DFT results

rubidium gallium hafnium oxide (RbGaHf2O6) (P4/mmm, no. 123), +4.5% equibiaxial strain in (110) by r²SCAN => strain normal to the (110) plane -2.332 %
niobium silicide (Nb3Si2) (P4/mbm, no. 127), -1% equibiaxial strain in (110) by r²SCAN => strain normal to the (110) plane 0.683 %
hafnium germanide (Hf2Ge) (I4/mcm, no. 140), -1.6% equibiaxial strain in (110) by r²SCAN => strain normal to the (110) plane 1.054 %
sodium aluminum hydride (Na2AlH5) (P4/mmm, no. 123), +1.2% equibiaxial strain in (110) by HSE06 => strain normal to the (110) plane -1.177 %
Fe-Co-Ni compound Fe3Co3Ni (I4mm, no. 107), +1.2% equibiaxial strain in (110) by r²SCAN => strain normal to the (110) plane -2.090 %
Sr2Zn4Ga3Sn (P-4m2), -1.2% biaxial strain in the (110) plane by r²SCAN => strain normal to the (110) plane 1.049 %
stannite Cu2ZnGeSe4 (I-42m), +0.75% biaxial strain in the (110) plane by r²SCAN => strain normal to the (110) plane -0.562 %
Ba2Pt4GeSb3 (P-4m2), +2.4% biaxial strain in the (110) plane by r²SCAN => strain normal to the (110) plane -2.726 %
iridium silicide (Ir3Si) (I4/mcm, no. 140), -1% equibiaxial strain in (110) by r²SCAN => strain normal to the (110) plane 0.865 %
La-Ir-Cu-Ga compound La2Ir3CuGa4 (P-4m2, no. 115), -1% equibiaxial strain in (110) by r²SCAN => strain normal to the (110) plane 1.814 %
yttrium gallium tin silicide (YGaSnSi) (P4/mmm, no. 123), +1% equibiaxial strain in (110) by r²SCAN => strain normal to the (110) plane -0.622 %
CuAuInAlTe4 (I-4), -1.6% biaxial strain in the (110) plane by HSE06 => strain normal to the (110) plane 1.299 %
K2NaGeOF5 (I4mm, no. 107), +1.5% equibiaxial strain in (110) by HSE06 => strain normal to the (110) plane -0.799 %
Ta-Co compound Ta2Co (I4/mcm, no. 140), -2% equibiaxial strain in (110) by r²SCAN => strain normal to the (110) plane 2.276 %
chalcopyrite CuGaSe2 (I-42d), +0.8% biaxial strain in the (110) plane by HSE06 => strain normal to the (110) plane -0.470 %
Mg-Pd-Ag compound MgPd4Ag4 (I4/mmm, no. 139), -3% equibiaxial strain in (110) by r²SCAN => strain normal to the (110) plane 3.951 %